Calculated properties

## clean rutile GeO2(110) surface, reaction Ge* + Hhfac(g) → Ge(hfac)* + H* (on O) at a top Ge atom (originally bonded to 5 O), simulation cell with a 1.43 nm² cross-section parallel to the surface
RPBE//r2SCAN+rVV10 results
remark: not checked against measurements; sensitive to the slab's thickness
ΔE_rxn for the ligand-uptake step: -0.11 eV

## Ga2O3 in the amorphous phase, O atom (bonded to 3 Ga; 3.33 Å from the defect) at interstitial H (charge -1; as a hydroxyl; nearest metals Ga at 2.5 Å, Ga at 2.6 Å, Ga at 2.9 Å, Ga at 3.2 Å and Ga at 3.2 Å)
DFT (r2SCAN) results
remark: such values missed their lab check; a learned potential made the glass; it may ionize in a larger cell; metals trap two of the electrons
electric quadrupole coupling constant C_Q of the O-17 nucleus: 5.12 MHz
electric field gradient asymmetry parameter: 0.17

## gas-phase protolysis Ni(CH2CHCH2)Cp + (CH3)3CNH2 → Ni((CH3)3CNH)Cp + CH3CHCH2
ωB97X-D3(BJ) results
Ni–C bond distance (reacting bond, first reactant): 1.94 Å
Mayer's bond order for the reacting nickel-carbon bond in the first-listed reactant: 1.96
Ni Hirshfeld charge (first reactant): 0.10 e
H–N bond length (reacting bond, second reactant): 1.02 Å
Mayer bond order of the reacting H-N bond in the second reactant: 0.99

## TS geometry for migration of atomic oxygen into the ZrSi2(021) surface terminated by Si, axes c < a < b, 1.6 O atoms/nm², between its most stable site on the surface and that up to 2.58 Å deep
rev-vdW-DF2 results
maximum host-atom displacement: 0.43 Å
energy cost of distorting the host lattice: 1.07 eV

## diamond (C), Be-vacancy complex (Be_C–V_C), charge -1, spin 1/2, about Cs symmetry, nucleus: C with 3 C at 1.50 to 1.51 Å, with the most spin
DD-PBE0 on HSE06 geometries results
¹³C isotropic hyperfine parameter a_iso: 217 MHz
dipolar part of the ¹³C hyperfine interaction, (A∥ − A_iso)/2: 56.5 MHz
spin density integrated over the atom's Voronoi cell: 0.520 electrons

## O_i near the SiO2/4H-SiC(11-20) interface, d = 1.7 Å into a-SiO2 (interface 1), coordination 1 O + 1 Si for charge 0 and 2 Si for charge -2
hybrid DFT (HSE06) results
remark: one site in one model; its rebonding leaves an atom further out short of a bond; its depth differs with its charge; this method missed its lab check
E(0/-1) − EV in terms of the 4H-SiC valence band edge: 0.67 eV
(0/-1) level below EC of 4H-SiC: 2.47 eV
defect level (0/-1) above EV of a-SiO2: 3.04 eV
CTL (0/-1) depth below the a-SiO2 CBM: 4.43 eV
E(-1/-2) − EV in terms of the 4H-SiC valence band edge: 1.83 eV
(-1/-2) level below EC of 4H-SiC: 1.30 eV

## cyclo[C(CH3)CH2CH2CH2CH] adsorbed on Hf/N-terminated HfN(100)
rev-vdW-DF2 results
nearest surface Hf distance from adsorbate C: 2.30 Å
maximum C-C bond length within the adsorbate: 1.59 Å

## amorphous In-Ga oxide (In:Ga = 1:1), Ga atom (bonded to 6 O; 3.72 Å from the defect) at an O vacancy with one H 3.3 Å away (charge -1; as H on metal; the missing O was bonded to 1 In and 2 Ga; the metals nearest to the vacant site are In at 1.5 Å, Ga at 1.7 Å, Ga at 2.7 Å, Ga at 3.5 Å and In at 3.7 Å)
DFT (r2SCAN) results
remark: such values missed their lab check; a learned potential made the glass; metals trap two of the electrons, and in HSE06 such forms are almost never as stable as charge +1
⁷¹Ga C_Q: -17.4 MHz
electric field gradient asymmetry parameter: 0.58